Computed values

[HSE06] O_3≡Si• defect near the SiO2/Si(001) interface (model 3), 3.6 Å into the amorphous SiO2 from interface 2, total charge 0, reaction: Si• + NH3 → Si-NH2 + H (remark: one path at one site in one model; the bonds that change differ from those named; not checked against measurements): relative energy of the transition state (zero: separated neutral dangling bond and NH3 gas molecule) = 0.36 eV